When cubic BaLaMgRuO6 (space group No. 216) is calculated with r²SCAN with the gap of HSE06, with independent particles, the extinction coefficient κ of the film at a wavelength of 365 nm is 0.41 and the film refractive index at 365 nm is 2.24.
We ran BSE on r²SCAN on orthorhombic Tl2P2S6 (space group No. 71) and found that its sulfur K-edge XANES linear dichroic signal is 0.23 Mb and its BSE depth of the lowest-energy S K-edge XAS peak below the CBM is 0.1 eV.
We ran r²SCAN+U on monoclinic NiSnF4 (space group No. 15) and found that its V/N is 13.0 Å³ per atom.
When orthorhombic Pb2Pa2O7 (space group No. 65) is calculated with HSE06, of the electrons alone, at long wavelengths, the linear birefringence is 0.136 and the index of refraction (n) is 2.287.